{"formula": "a shorted capacitor of wurtzite Al0.67Sc0.33N (0001) between Pt(111) electrodes", "case": "8 cation planes thick, ordered alloy with zigzag chains of the rarer cation, fcc Pt strained to fit the film, abrupt single-domain model, with 1/3 N removed for each outermost cation at its top interface, polarized toward the top interface", "xc": "RPBE on r2SCAN+rVV10 geometries", "remark": "not checked against measurements; a band edge may be pinned at the Fermi level", "electron barrier shift ΔΦ_e at the upper interface (nonstoichiometric minus stoichiometric) [eV]": -1.79}
{"formula": "amorphous InGaZnO4", "case": "O atom (neighbours Zn at 1.98 Å (which has 4 O), In at 2.09 Å (5 O), In at 2.16 Å (5 O), In at 2.16 Å (5 O)), defect-free, quenched sample 1, 1 eV broadening, energy scale calibrated to ZnO's measured peak", "xc": "r2SCAN with half a core hole", "remark": "not checked against measurements; a learned potential made the glass", "O K-edge σ_abs at peak 1 of 5 [Mb]": 0.93, "σ_peak (O K-edge, 2nd of 5 peaks) [Mb]": 1.00, "maximum cross-section of the 3rd of 5 peaks in the O K-edge absorption spectrum [Mb]": 0.82, "σ_abs at the 4th of 5 O K-edge maxima [Mb]": 0.75, "σ_abs at the 5th of 5 O K-edge maxima [Mb]": 0.46}
{"formula": "gaseous ZrF4(NHMe2)⁺", "case": "doublet, in loosely held pieces, cation of: (dimethylamine)tetrafluorozirconium", "xc": "ωB97X-D3(BJ)", "d_min(Zr–F) [angstrom]": 1.882, "internuclear separation R(Zr–N) [angstrom]": 4.706}
{"formula": "the gas-phase reaction AsH2(NEtMe) → AsH3 + MeN=CHMe", "xc": "transition-state theory on ωB97M-V", "remark": "not checked against measurements", "log10 of the high-pressure-limit rate constant in s⁻¹ at 200 °C": -17.1, "log10 of the high-pressure-limit rate constant in s⁻¹ at 300 °C": -11.7, "log10 of the high-pressure-limit rate constant in s⁻¹ at 400 °C": -8.0}
{"formula": "gas-phase dissociative ionization e⁻ + AlCl2(OEt) → AlCl(OEt)⁺ + Cl + 2 e⁻", "xc": "CCSD(T)//ωB97X-D3(BJ)", "remark": "not checked against measurements", "thermochemical onset at 0 K [eV]": 12.26}
{"formula": "diamond cubic Si", "case": "S–H complex (S(Si)–H(i)), charge +1, C3v symmetry, local vibrational mode: the 2nd highest of 2, a bend or wag of H across its bond to Si, 2-fold degenerate", "xc": "DFT (r2SCAN)", "ω_harm [cm⁻¹]": 793, "ω_harm (64-site cell, 1 k-point) [cm⁻¹]": 796, "harmonic wavenumber with deuterium substituted for the hydrogen atom of the defect [cm⁻¹]": 568}
{"formula": "the gas-phase reaction RhCl(CO)2 → RhCl(CO) + CO", "xc": "CCSD(T)//PBE0-D3(BJ)", "remark": "not checked against measurements; spin-orbit coupling is treated only roughly", "DH_298 (bond dissociation enthalpy) [kJ mol⁻¹]": 195.4}
{"formula": "gas-phase reaction [La(OiPr)3]2 → 2 La(OiPr)3", "xc": "ωB97M-V//PBE0-D3(BJ)", "remark": "not checked against measurements", "ΔH_diss at 298 K [kJ mol⁻¹]": 236.5, "Gibbs free energy change of the reaction at 298 K and 1 bar [kJ mol⁻¹]": 165, "Gibbs free energy change of the reaction at 500 K and 1 bar [kJ mol⁻¹]": 114, "Gibbs free energy change of the reaction at 700 K and 1 bar [kJ mol⁻¹]": 63}
{"formula": "methylated silica glass (SiCOH) with three Si atoms per methyl group (simulation cell Si30C10O55H30)", "case": "reaction Si-CH3 + HCl → Si-Cl + CH4 of one molecule with one Si-CH3 bond, a single typical 1.84 Å bond between the attacked Si (bound to 3 O, 1 C) and the leaving C (bound to 3 H, 1 Si, angles to the bond 107°, 113°, 114°)", "xc": "PBE0-D3(BJ) on r2SCAN+rVV10 geometries", "remark": "the glass is a bond-switching model", "calculated supercell bandgap at the Γ point prior to insertion of the molecule [eV]": 8.08, "calculated Γ–Γ gap of the periodic cell at the reactant-complex geometry [eV]": 8.13, "calculated HOMO–LUMO gap of the transition-state cell at Γ [eV]": 6.75, "calculated Γ-point band gap of the product supercell [eV]": 8.11}
{"formula": "wurtzite GaN", "sg": "P63mc", "case": "Ge on N's site, charge -1, atom: Ga with 3 N at 1.96 Å and 1 Ge at 2.21 Å, 2.2 Å from the defect", "xc": "DFT (r2SCAN)", "ground-state Bader charge of Ga [e]": 1.24, "Bader charge difference Δq of Ga (defective minus pristine crystal) [e]": -0.37}
{"formula": "CH3CHCHC adsorbed on Ni(111)", "xc": "RPBE//rev-vdW-DF2", "remark": "the same calculation in rev-vdW-DF2 missed its lab check", "formation energy relative to CH4(g) and H2(g) [eV]": 5.05}
{"formula": "4H-SiC", "case": "Al–B complex (Al(Si)–B(Si)), 4H polytype, charge -1, Cs symmetry, local vibrational mode: the highest of 3", "xc": "DFT (r2SCAN)", "remark": "may lie within the host's longitudinal optical band", "ω_harm [cm⁻¹]": 972, "harmonic wavenumber ν̃ after ¹¹B → ¹⁰B isotope substitution of the defect boron atom [cm⁻¹]": 992}
{"formula": "hydroxylated α-cristobalite SiO2(101) (single silanols, 4.9 OH/nm²)", "case": "Hf atom (in C8H12HfNO2; bonded to N, 2 O and 5 C, and to O of the surface) of the adsorbed product of the step O-Hf(C5H5)(NMe2)2* + HCOOH → O-Hf(C5H5)(NMe2)(O2CH)* + HNMe2 (earlier: HfCp(NMe2)3 binds at O-H and loses NMe2 as HNMe2), adsorbed at an areal density of 0.61/nm²", "xc": "r2SCAN ΔSCF on r2SCAN+rVV10 geometries", "remark": "not checked against measurements; the product may have lower forms; less sure for a transition metal in a compound", "shift in Hf 4f7/2 binding energy from that of Hf bound to 3 N and 5 C in tris(dimethylamido)cyclopentadienylhafnium vapour [eV]": 1.23, "initial-state part of the Hf 4f7/2 shift (relative to Hf bonded to 3 N and 5 C in gaseous HfCp(NMe2)3) [eV]": 1.57, "final-state (screening) part of the Hf 4f7/2 shift (relative to Hf bonded to 3 N and 5 C in gaseous HfCp(NMe2)3) [eV]": -0.34}
{"formula": "Ru(0001)-(2×2) with 0.25 ML of O in hcp sites", "case": "surface Ru atom (bonded to 9 Ru, and to Ga of the adsorbate; 1.2 Å below the adsorbate-free surface's top heavy atom) beside reacted GaCl3 (split into ClGa (on Ru) and 2 × Cl (on Ru)), adsorbed at an areal density of 0.99/nm²", "xc": "r2SCAN+rVV10", "remark": "other products may be lower", "smallest bond length d(Ru–Ru) [angstrom]": 2.54, "longest Ru-Ru bond distance [angstrom]": 2.71, "substrate–adsorbate bond distance d(Ru–Ga) [angstrom]": 2.38}
{"formula": "gas-phase reaction RuF3 + NH3 → RuF2(NH2) + HF", "xc": "PBE0-D3(BJ)", "remark": "not checked against measurements; the saddle lies below the separated products; the reactants first form a complex; the products need a change of spin; the barrier from the reactants' complex may be much higher", "one-step barrier height in enthalpy at 298 K with respect to the free reactants [kJ mol⁻¹]": -52.6, "single-step activation entropy from isolated reactants at T = 298 K, p = 1 bar [J/(mol K)]": -152}
{"formula": "hexagonal GeO2", "case": "Mo replacing Ge (Mo(Ge))", "xc": "hybrid DFT (HSE06)", "E_ZPL (electron capture, initial charge +2) [eV]": 3.15, "d_FC (electron capture, initial charge state +2) [eV]": 1.18, "average phonon energy ⟨ħω⟩ for electron trapping at a defect of charge +2 [meV]": 101, "Huang–Rhys factor (lower bound) for electron capture in the +2 charge state": 11.7, "classical barrier for electron capture by multiphonon emission at a center of charge +2 [eV]": 0.83, "emission peak energy for radiative electron capture in charge state +2 [eV]": 1.97}
{"formula": "clean a-Al2O3", "case": "reaction AlCl3(NH3)* + 3 H* (on O) → Al vacancy holding 3 H + AlCl3(NH3)(g) at a top Al atom (originally bonded to 3 O), 1.11 nm² surface cell", "xc": "r2SCAN+rVV10", "remark": "not checked against measurements; a state may be metastable; one patch of a glass that a learned potential made", "E_des of the etch product [eV]": 2.51}
{"formula": "amorphous 2:2:1 indium-gallium-zinc oxide", "case": "O atom (bonded to 2 In, 1 Ga and 1 Zn; 2.80 Å from the defect) at interstitial H (charge -1; as a hydroxyl; nearest metals Zn at 2.5 Å, Ga at 2.5 Å, In at 2.8 Å, Zn at 2.8 Å and In at 3.0 Å)", "xc": "DFT (r2SCAN)", "remark": "not checked against measurements; a learned potential made the glass; metals trap two of the electrons, and in HSE06 such forms are almost never as stable as charge +1; without the cell's charged background, about 0.2 eV higher per unit of positive charge; with the core hole its sign may differ", "O 1s BE shift (initial state only) vs. mean O BE of the defect-free film [eV]": -0.19, "defect-induced initial-state shift in the O 1s binding energy of the same atom [eV]": -0.06}
{"formula": "isolated neutral S–K diatomic system", "case": "lowest state found, E(AB) − E(A) − E(B)", "xc": "scalar-relativistic CCSD(T)", "remark": "not checked against measurements", "pair potential V(r) at r = 0.15 Å [eV]": 10696.3, "pair potential V(r) at r = 0.2 Å [eV]": 6139.0, "pair potential V(r) at r = 0.25 Å [eV]": 3898.1, "pair potential V(r) at r = 0.3 Å [eV]": 2697.0, "pair potential V(r) at r = 0.35 Å [eV]": 1879.3, "pair potential V(r) at r = 0.4 Å [eV]": 1330.7}
{"formula": "sinoite (Si2N2O)", "case": "oxygen divacancy (V(O)–V(O)), charge +1, spin 1/2, about Cs symmetry, nucleus: O with 2 Si at 1.63 to 1.64 Å, 3.68 Å from the atom with the most spin, mean of 2 alike", "xc": "hybrid DFT (HSE06)", "remark": "this charge is never the stable one", "¹⁷O principal hyperfine coupling constant (smallest in magnitude) [MHz]": -2.67, "oxygen-17 hyperfine interaction tensor eigenvalue with the middle absolute value [MHz]": -2.74, "oxygen-17 hyperfine interaction tensor eigenvalue farthest from zero [MHz]": -3.99, "core contribution to the ¹⁷O Fermi contact term [MHz]": 0.25}
{"formula": "the gas-phase reaction [V(NH2)4]2 → 2 V(NH2)4", "xc": "a collision-limit estimate on r2SCAN-D4//PBE0-D3(BJ)", "remark": "not checked against measurements; a ground state's spin is unsure; at the collision or kT/h limit", "log10 of an upper bound on the high-pressure rate constant in s⁻¹ at 300 °C": 13.1, "log10 of an upper bound on the high-pressure rate constant in s⁻¹ at 400 °C": 13.1}
{"formula": "gaseous Al(N(CH3)2)2Br", "case": "partial pressure 10 Pa in 100 Pa of N2", "xc": "unimolecular rate theory on r2SCAN-D4//PBE0-D3(BJ)", "remark": "the same calculation in ωB97M-V missed its lab check on main-group rates", "log10 of the total first-order rate constant for one-step unimolecular decomposition, in s⁻¹, at 100 °C": -8.9, "log10 of the total first-order rate constant for one-step unimolecular decomposition, in s⁻¹, at 200 °C": -4.1, "log10 of the total first-order rate constant for one-step unimolecular decomposition, in s⁻¹, at 300 °C": -1.0, "log10 of the total first-order rate constant for one-step unimolecular decomposition, in s⁻¹, at 400 °C": 1.2, "decomposition temperature at a total one-step unimolecular rate of 0.01 s⁻¹ [°C]": 265}
{"formula": "amorphous 3:1:1 indium-gallium-zinc oxide", "case": "O atom (neighbours Ga at 1.91 Å (which has 4 O), Zn at 2.01 Å (4 O), Zn at 2.02 Å (4 O), In at 2.47 Å (6 O)), quenched structure 1, no defects, broadening of 1 eV, energy axis shifted so the ZnO peak matches experiment", "xc": "r2SCAN with half a core hole", "remark": "not checked against measurements; a learned potential made the glass", "X-ray absorption cross section at the single peak of the oxygen K edge [Mb]": 1.13}
{"formula": "reaction SiCl2BrI(g) + e⁻ → SiCl2I⁺(g) + Br⁻(g) + e⁻", "xc": "CCSD(T)//ωB97X-D3(BJ)", "remark": "not checked against measurements", "thermochemical onset at 0 K [eV]": 8.09}